Computed values

tetragonal Au2Hf (space group I4/mmm)
functional: DFT (PBE)
E_f: -0.6 eV atom⁻¹